Computed values

Within r2SCAN with half a core hole, an O atom (neighbours Ga at 1.85 Å (which has 4 O), Zn at 1.96 Å (4 O), Zn at 2.06 Å (4 O), In at 2.27 Å (6 O); 2.86 Å from the defect) at an O vacancy (charge +2; the missing O was bonded to 1 In, 1 Ga and 2 Zn; nearest metals Zn at 2.4 Å, In at 2.4 Å, Zn at 2.6 Å, Ga at 2.8 Å and Ga at 3.6 Å) in a-In–Ga–Zn–O with cation ratio In:Ga:Zn = 1:1:2 (remark: such values missed their lab check; a learned potential made the glass; includes a lasting rearrangement of the glass) is found to have a change in oxygen K-edge X-ray absorption onset energy from that of the same atom without the defect of -0.29 eV and an O K-edge XAS spectral centroid relative to that of the same atom in the absence of the defect of 0.20 eV.
Ru segregated at the fcc Rh Σ5 (310)[001] symmetric tilt GB (occupying Rh lattice sites, 1.09 solutes per nm²) was studied in r2SCAN meta-GGA, where its shortest Ru-Rh contact equals 2.61 Å, its net Bader charge of the Ru solute atom equals 0.27 e and its change in grain boundary normal expansion with respect to the clean boundary equals 0.00 Å.
Within r2SCAN+rVV10, H2Se adsorbed on α-quartz SiO2(0001) with 9.7 geminal silanols per nm² (coverage 0.70 per nm², intact) (remark: this method missed its lab check) is found to have an energy of adsorption, negative when adsorption is favorable of -0.27 eV.
Within r2SCAN+rVV10//rev-vdW-DF2, C14 HfAl2 is found to have an enthalpy of formation of -0.52 eV/atom.
An interstitial carbon atom in 2H-aluminum nitride (charge +3, spin 1/2, about C3v symmetry, nucleus: Al with 4 N at 1.81 to 1.94 Å and 1 C at 2.24 Å, 2.24 Å from the atom with the most spin, mean of 3 alike) was studied in HSE06 hybrid DFT (remark: this charge is never the stable one; a lower, rearranged state exists; the isotropic part lacks core polarization), where its isotropic component of the aluminum-27 hyperfine interaction equals 1.35 MHz and its b(²⁷Al) = (A∥ − A_iso)/2 equals 0.42 MHz.
An O atom (bonded to 1 In, 2 Ga and 1 Zn; 3.12 Å from the defect) at an O vacancy (charge +2; the missing O was bonded to 3 In; nearest metals In at 2.3 Å, In at 2.6 Å, In at 2.7 Å, Ga at 2.8 Å and Ga at 3.1 Å) in a-InGaZnO4 model prepared by cooling at 3 K/ps was studied in LAK on r2SCAN geometries (remark: such values missed their lab check; a learned potential made the glass), where its C_Q (e²qQ/h) of ¹⁷O equals 3.02 MHz.
the gas-phase electron-impact dissociative ionization CoCl2(C2H4) + e⁻ → C2H4⁺ + CoCl2 + 2e⁻ was studied in r2SCAN-D4//ωB97X-D3(BJ) (remark: not checked against measurements), where its 0 K thermochemical limit for the reaction equals 10.83 eV.
Within r2SCAN on r2SCAN+rVV10 geometries, an F atom (bonded to Ru of the surface) of reacted NF3 (split into FN (on Ru) and 2 × F (on Ru)) on Ru(0001) surface with a 1/4 ML p(2×2) oxygen adlayer in hcp hollow sites (adsorbed at an areal density of 0.99/nm²) (remark: other products may be lower) is found to have a ground-state QTAIM charge of F of -0.58 e, a net Bader charge of the core-ionized fluorine atom, core-hole charge included of 0.01 e and an adsorbate Bader electron gain in the core-hole state (overstates charge transfer) of 0.45.
the transition state of the gas-phase reaction Si(CH3)3(N(CH3)2) + Si(OCH3)(OSiH3)3 → Si(CH3)3(OCH3) + Si(OSiH3)3(N(CH3)2) (singlet path; second reactant: a molecular model of a methoxy group; surface modeled: silica) was studied in ωB97X-D3(BJ), where its abs(ν_imag) equals 62 cm-1 and its Hirshfeld partial charge summed over the first reactant's atoms equals 0.16 e.
Tricarbonyl(trimethylenemethane)ruthenium adsorbed on a full inhibitor layer of benzotriazole (bound by benzotriazole → C6H4N3* + ½ H2; 5.0 per nm²), less one molecule per cell, on clean (100) surface of TiN (1.78 nm² supercell, gas pressure 10 Pa) was studied in transition-state theory on rev-vdW-DF2//r2SCAN+rVV10 (remark: not checked against measurements; with estimated vibrations), where its log10(equilibrium coverage) of the molecularly adsorbed species at 250 °C, as a fraction of sites and with reactions neglected equals -10.9.
a bilayer of H-MoSTe (S-Mo-Te from the bottom) on WSe2 sliding from AbA BcB to AbA CaC stacking (site order bottom to top, uppercase = anion, coherently strained layers) was studied in DFT-LDA (remark: not checked against measurements), where its peak interlayer shear stress (out of AbA BcB stacking) equals 794 MPa.
Within PBEsol on r2SCAN geometries, slip by 1/2[1-11] on (110) in NiAl (Pm-3m) (under 3% tensile strain along the plane's normal, counting the work against that constant stress) (remark: not checked against measurements) is found to have an unstable SFE with out-of-plane relaxation only of 735 mJ/m² and a generalized stacking fault energy (GSFE) at the end of the slip path, relaxed only normal to the fault plane of 650 mJ/m².
A C atom (in C2H5O; bonded to 3 H and C) of reacted MeCHO (turned into C2H5O (with H from the slab, on Si)) on H-terminated Si0.5Ge0.5(100)-(2×1) (one H per dimer atom) (adsorbed at an areal density of 0.82/nm²) was studied in HSE06 ΔSCF on r2SCAN+rVV10 geometries (remark: one random arrangement of the alloy; other products may be lower), where its C 1s XPS binding energy referred to the vacuum level of the surface before adsorption and calibrated to a single measured peak equals 289.63 eV.
Within HSE06 hybrid DFT, H_i near the a-Al2O3/a-InGaZnO4 interface (depth of 0.4 Å in amorphous InGaZnO4 from interface 2, 1 O neighbor(s) in charge state +1, 1 In neighbor(s) in charge state -1) (remark: one site in one model; one charge is only metastable; the glass itself may hold the carrier; its depth differs with its charge; this method missed its lab check; includes rebonding) is found to have a configuration coordinate displacement ΔQ for the +1/-1 transition of 20.6 amu^½ Å.
Within HSE06 hybrid DFT, a germanium substitutional on silicon paired with an interstitial hydrogen atom in 4H-silicon carbide (4H polytype, charge 0, spin 1/2, on the quasi-cubic site of Si, about Cs symmetry, nucleus: Ge with 4 C at 1.95 to 1.96 Å, part of the defect, 2.5 Å from the atom with the most spin) (remark: this charge is never the stable one; the isotropic part lacks core polarization) is found to have an isotropic ⁷³Ge hyperfine constant of -6.06 MHz and a b(⁷³Ge) (hyperfine tensor with A∥ = a + 2b) of -0.41 MHz.
Within ωB97M-V//ωB97X-D3(BJ), gas-phase CH3OH activation by RhCl(PF3)2 through oxidative addition to yield RhH(CH3O)Cl(PF3)2 is found to have an Eckart tunneling correction factor for the highest transition state at 100 °C of 2.1, an Eckart tunneling correction factor for the highest transition state at 200 °C of 1.6, an Eckart tunneling correction factor for the highest transition state at 300 °C of 1.4 and an Eckart tunneling correction factor for the highest transition state at 400 °C of 1.3.
Within rev-vdW-DF2, the reaction between Al(C2H5)2 and Co(tmeda)Cl2 giving Al(C2H5)2Cl and Co(tmeda)Cl on the Al/Co-terminated (110) facet of CoAl (all species adsorbed) (tmeda: tetramethylethylenediamine) (remark: this method puts whole depositions too far uphill) is found to have a reaction energy relative to isolated adsorbed species, without coadsorbate interactions of -0.65 eV.
Within r2SCAN+rVV10 on rescaled rev-vdW-DF2 geometries, Sb substituting for one Pt atom at a depth of 1.0 Å in Si-terminated PtSi(011) (lattice parameters b < a < c, Sb moves off the lattice site on relaxation) (remark: the same calculation in rev-vdW-DF2 missed its lab check on pure metals) is found to have an E_subst for Sb replacing Pt, with μ(Sb) = E(SbH3, gas) − (3/2)E(H2, gas) and μ(Pt) = E(solid Pt) per atom of -0.02 eV.
the IrO3 adsorbate on Ir(211) was studied in detailed balance with unit sticking on r2SCAN+rVV10//rev-vdW-DF2 (remark: the same calculation in rev-vdW-DF2 missed its lab check on binding energies), where its log10 k_des (s⁻¹) at 200 °C equals -35.5, its log10 k_des (s⁻¹) at 300 °C equals -26.1 and its log10 k_des (s⁻¹) at 400 °C equals -19.6.
polar orthorhombic (Pca21) ZrO2 with Y on 6.25% of the cation sites and compensating vacancies on 1.56% of the O sites ((001) film at +1% biaxial strain, one quasi-random Zr30Y2O63 cell, single domain, axis 1 the long one and 3 along the polarization as counted from fluorite) was studied in DFT-LDA (remark: not checked against measurements), where its elastic stiffness constant C11 equals 347 GPa, its elastic stiffness constant C22 equals 372 GPa, its elastic stiffness constant C33 equals 352 GPa, its elastic stiffness constant C23 equals 124 GPa, its elastic stiffness constant C13 equals 116 GPa and its elastic stiffness constant C12 equals 137 GPa.
the third transition state in the aqueous cleavage of the Si-F bond of Si(OSiH3)2(OH)-F (a cluster model of fluorinated SiO2) by water (3 further explicit waters, in pure water, associative path; at this point: Si-F breaks and 2 H transfers) was studied in B3LYP-D4/C-PCM, where its Si-F bond distance (bond to the leaving group) equals 2.118 Å and its magnitude of the unstable-mode frequency equals 167 cm-1.
The reaction F* + SiMe3(NMe2) → NMe2* + SiMe3F (SiMe3(NMe2) = (dimethylamino)trimethylsilane) on amorphous HfO2 with 6.7 F per nm² (1.19 nm² cell, gas at 10 Pa) was studied in transition-state theory on optB88-vdW//r2SCAN+rVV10 (remark: not checked against measurements; one patch of a glass that a learned potential made; the slab has a lower form), where its log10(k_des/s⁻¹) of the gaseous product at 250 °C equals 13.0.
Pt_2 cluster adsorbed on a freestanding MoS2 monolayer with a top-side S vacancy concentration of 1/16 (no chemical reaction with the support) was studied in rev-vdW-DF2 (remark: the same calculation in r2SCAN+rVV10 missed its lab check; only one of the forms has an atom in the vacancy; a much lower form may have been missed; the flat form isn't level), where its energy of the heaped or upright form less the flat-lying form equals 3.21 eV.
the gas-phase dissociative electron attachment e⁻ + TeMeBr → TeMe⁻ + Br was studied in CCSD(T)//ωB97X-D3(BJ) (remark: not checked against measurements), where its 0 K thermochemical limit for the reaction equals 0.45 eV.
the gas-phase abstraction TaI5 + CH3 → TaI4 + CH3I was studied in ωB97X-D3(BJ), where its net atomic charge of Ta in the first product by Hirshfeld partitioning equals 0.28 e, its length of the newly formed C–I bond in the second product equals 2.12 Å, its Mayer bond order of the new C-I bond in the second product equals 1.05 and its Hirshfeld partial charge q(C) in the second product equals -0.12 e.
An ordered monolayer of the amine C10H6F17N (R-NH2 → RNH2*, R = 1H,1H,2H,2H-perfluorodecyl) on unmodified copper (111) (coverage 3.64 molecules nm⁻², 2 per surface cell) was studied in BEEF-vdW on rev-vdW-DF2 geometries (remark: not checked against measurements), where its energy change per molecule on reaction of the gas with the uncoated surface (negative if energy is released) equals -1.17 eV and its substrate work function before coating equals 4.97 eV.
Within PBE0-D3(BJ) on r2SCAN+rVV10 geometries, the reaction Si-N + NH3 → Si-NH2 + H-N of one molecule with one Si-N bond in hydrogenated amorphous silicon nitride (SiN:H) with 20% H (modelled as Si44N62H26) (lowest found in a search over such bonds) (remark: the same calculation in r2SCAN+rVV10 missed its lab check on reaction energies; the glass is a bond-switching model; includes a lasting rearrangement of the glass) is found to have a ΔEr with respect to the isolated gas molecule and the empty glass host (exothermic if < 0) of -1.16 eV.
the CHC adlayer on the Mo/N-terminated β-Mo2N(001) surface (slab cell with a surface area of 1.08 nm²) was studied in optB88-vdW//rev-vdW-DF2 (remark: not checked against measurements; the surface itself rearranges; the program warned about an electronic state), where its average formation energy per adsorbate at a coverage of 11.1 nm⁻², relative to gas-phase CH4 and H2 equals 3.31 eV and its average formation energy per adsorbate at a coverage of 12.0 nm⁻², relative to gas-phase CH4 and H2 equals 3.41 eV.
Within r2SCAN+rVV10, WCl5 on the bare (010) surface of orthorhombic NiSi (Pnma, b the shortest lattice parameter) (molecular adsorption, coverage 0.89 nm⁻²) (remark: not checked against measurements; the thin slab distorts; the surface is metastable, as it has a lower form; at best metastable, as a reacted form is lower in r2SCAN+rVV10) is found to have an energy of adsorption, negative when adsorption is favorable of -3.72 eV.
Within a collision-limit estimate on ωB97M(2)//PBE0-D3(BJ), the gas-phase reaction [MoBr4]2 → 2 MoBr4 (remark: not checked against measurements; a ground state's spin is unsure) is found to have a log₁₀ of the upper-bound high-pressure-limit rate coefficient in s⁻¹ at 200 °C of 12.0.
Within LAK + Boltzmann transport with a constant mean free path, Zr5AgSb3 (No. 193) (relaxed using the r2SCAN functional) (remark: the same calculation in r2SCAN missed its lab check; so anisotropic that a polycrystal's value can lie far from the mean) is found to have an ordinary low-field Hall coefficient RH for B ∥ a at 295 K (negative for electrons) of -1.39 ×10⁻¹⁰ m³/C, a 295 K low-field ordinary Hall coefficient (B along c, electrons negative, holes positive) of -29.5 ×10⁻¹⁰ m³/C and an ordinary RH at 295 K (low-field limit, directional average, negative if electron-like) of -10.8 ×10⁻¹⁰ m³/C.
Within ωB97M-V without VV10//ωB97X-D3(BJ), gaseous SiCl(OMe) (name: chloro(methoxo)silicon) (remark: not checked against measurements) is found to have a mean electronic polarisability at zero frequency of 9.02 Å^3.